DFT results

| crystal | symmetry | system | functional | result |
|---|---|---|---|---|
| Pb6Se5Te | Pmmm | S substituting for Se (site 2 of 3), 1 in 20 | PET-OMat-S (machine-learned potential) | substitution energy E_sub 0.12 eV |
| Au2CuZn4 | R-3m | (0001) surface, 20.4 Å film | WC | average DOS within approximately ±0.2 eV of the Fermi level 0.264 states/eV per atom |
| CsSr2SbO5 | Immm | - | GW (G0W0@r2SCAN) | calculated energy band gap 4.62 eV |
| La2AgIr3Ge4 | C222, orthorhombic | nickel dopant on an iridium site (Ni_Ir) (4-fold site), 1/9 substitution | r²SCAN | lattice parameter along the a axis 6.173 Å; unit-cell parameter b 6.177 Å; lattice constant c 10.09 Å; average of the 4 shortest interatomic distances from the doping site 2.549 Å; ΔV_atom/V_atom -0.361 % |